DFT results

With r²SCAN+rVV10, we obtain for a Cl atom (bonded to 3 Rh of the surface) of the adsorbed product of the step AlCl3 → AlCl2* + Cl* on clean Rh(111) surface (surface coverage 1.01 nm⁻²) (remark: the product may have lower forms) a bond length Cl-Rh (to the surface) of 2.43 Å and a height above the adsorbate-free surface's top heavy atom of 1.9 Å.